DFT results

W2TiTa (space group P4/mmm) was studied in r²SCAN, where its cell volume per atom equals 16.4 Å3/atom. ZrKS2 (space group R-3m) was studied in OFR2, where its cell volume per atom equals 21.9 Å3/atom. Within PBEsol, InAu2Sc3 (space group P4/mmm) is found to have a cell volume per atom of 19.9 Å3/atom. IrCu2Al4 (space group Cmmm) (at 1.5 GPa) was studied in r²SCAN, where its cell volume per atom equals 14.2 Å3/atom. Within PBEsol, RhPtNiGa (space group F-43m) (+1.5% biaxial strain in the (110) plane) is found to have a cell volume per atom of 13.4 Å3/atom. Within HSE06, MgTlSbBr6 (space group P-31c) is found to have a cell volume per atom of 36.1 Å3/atom. Nb2CdCa3O9 (space group P-3m1) was studied in CHGNet 0.3.0 (machine-learned potential), where its cell volume per atom equals 14.4 Å3/atom. Within r²SCAN, CuPt6Sb (space group P4/mmm) (67% unlike-species pairs, P4/mmm ordering) is found to have a cell volume per atom of 15.5 Å3/atom.